Calculated properties

[r2SCAN+rVV10] Ho4MgS7 (space group C2/m), (20-3) surface: surface energy γ = 0.8 J m-2
[r²SCAN] tetragonal ScMgGa2 (space group #123): ρ = 4.71 g/cc, E_compound − E_competing phases = 109 meV/atom, crystal binding energy relative to isolated atoms = 3.24 eV/atom, density of states at the Fermi level = 0.37 per eV per atom